tetragonal Mn₂FeCo₃Si₂ (P4̄m2, no. 115)
functional: r2SCAN+rVV10
net spin moment: 1.12 μ_B/atom

hexagonal Ni₆Ge₂C (P6̄2m, no. 189)
functional: r²SCAN
net spin moment: 0.00 μ_B/atom

monoclinic BaSrMo₂O₈ (C2/c, no. 15)
functional: HSE06
volume: 20.2 Å³/atom

LuAcO3 (R-3c)
functional: HSE06
calculated minimum direct band gap: 5.26 eV
ρ: 9.73 g/cm3
energy above the convex hull of competing phases: 35 meV per atom

tetragonal AgBa₂GaO₄ (P4/mmm, no. 123)
functional: r²SCAN
ρ: 6.52 g/cm3
energy above the convex hull of competing phases: 69 meV per atom
atomisation energy per atom: 4.79 eV atom⁻¹

monoclinic Li₅RhO₄ (C2/m, no. 12)
functional: r²SCAN
calculated minimum direct band gap: 0.62 eV

rhombohedral KLa₂Cu₂As₃ (R3m, no. 160)
functional: r²SCAN
ρ: 5.57 g/cm3
energy above the convex hull of competing phases: 28 meV per atom
atomisation energy per atom: 4.19 eV atom⁻¹
DOS(EF): 0.073 per eV per atom

tetragonal LiReSn₄ (I4/mcm, no. 140)
functional: r²SCAN
net spin moment: 0.00 μ_B/atom